Computed values

PBEsol gives Mo₃WZr₂N₆ (P3m1, #156) a density of states within about 0.4 eV of the Fermi level of 0.374 states/eV per atom.

PBE+D3(BJ) gives W₃NbS₈ (P-6m2, #187) (-3% biaxial strain in the (0001) plane, other dimensions held) a density of states within about 0.4 eV of the Fermi level of 0.194 states/eV per atom, an energy relative to the unstrained cell of 31.10 meV/atom and a mean in-plane stress, positive in tension of -9.812 GPa.

PW91 gives VLi₈O₆ (R-3, #148) (remark: doubtful: the average over energy may be far from the value at the Fermi level itself, and can even change the other way) a density of states within about 0.4 eV of the Fermi level of 0.241 states/eV per atom.

PBEsol predicts that TaSiC₂ (P6₃mc, #186) has a density of states within about 0.4 eV of the Fermi level of 0.344 states/eV per atom.